A C atom (bonded to 3 H and C; one of 3 alike) of intact adsorbed (2,4-dimethylpentadienyl)(ethylcyclopentadienyl)ruthenium on hydroxylated monoclinic HfO2 (-111) facet with 2.3 terminal OH and 2.3 μ-OH groups per nm² (surface coverage 0.76 nm⁻²) was studied in r2SCAN on r2SCAN+rVV10 geometries, where its Bader charge on C in the ground state equals 0.01 e, its final-state Bader charge of C, including the core-hole charge equals -1.09 e, its adsorbate Bader electron gain in the core-hole state (overstates charge transfer) equals 0.07 and its CLS_max − CLS_min for C 1s over like atoms (initial state) equals 0.20 eV.
A C atom (in CF2; bonded to 2 F, and to O and Si of the surface) of reacted CF2 (inserted into a surface Si-O bond) on dehydrated a-SiO2 (strained, exposed Si sites, 1.4 free OH nm⁻²) (surface coverage 0.69 nm⁻²) was studied in r2SCAN on r2SCAN+rVV10 geometries (remark: one small patch, and a learned potential made the glass; the surface is metastable, as it has a lower form; other products may be lower), where its Bader charge on C in the ground state equals 1.23 e, its final-state Bader charge of C, including the core-hole charge equals 0.57 e and its adsorbate Bader electron gain in the core-hole state (overstates charge transfer) equals 0.81.
Within r2SCAN on r2SCAN+rVV10 geometries, a C atom (in C9H9O3Ru; bonded to 2 H, C and Ru; C-C 1.42 Å, C-Ru 2.25 Å) of the adsorbed product of the step Ru(dmbd)(CO)3 → C9H9O3Ru* + H* (Ru(dmbd)(CO)3 dissociates at a C-H bond of one of the diene's methyls; dmbd = 2,3-dimethylbutadiene) on Ru(0001) surface with a 1/4 ML p(2×2) oxygen adlayer in hcp hollow sites (surface coverage 0.99 nm⁻²) (remark: the product may have lower forms) is found to have a Bader charge on C in the ground state of -0.11 e, a final-state Bader charge of C, including the core-hole charge of -1.18 e and an adsorbate Bader electron gain in the core-hole state (overstates charge transfer) of 0.89.
Within r2SCAN on r2SCAN+rVV10 geometries, a C atom (bonded to 3 H and C) of intact adsorbed butanal on am-Al2O3 with a surface OH concentration of 7.2 per nm² (surface coverage 0.90 nm⁻²) (remark: one small patch, and a learned potential made the glass; the surface is metastable, as it has a lower form) is found to have a Bader charge on C in the ground state of 0.01 e, a final-state Bader charge of C, including the core-hole charge of -1.15 e and an adsorbate Bader electron gain in the core-hole state (overstates charge transfer) of 0.06.
A C atom (bonded to H and 2 C, and to 2 Mo of the surface; one of 4 alike) of intact adsorbed Ru(EtCp)2 on bare Mo(110) surface (surface coverage 0.89 nm⁻²) was studied in r2SCAN on r2SCAN+rVV10 geometries (remark: partly dissociated, with a bond stretched by over 18%), where its Bader charge on C in the ground state equals -0.39 e, its final-state Bader charge of C, including the core-hole charge equals -1.22 e, its adsorbate Bader electron gain in the core-hole state (overstates charge transfer) equals 0.84 and its CLS_max − CLS_min for C 1s over like atoms (initial state) equals 0.11 eV.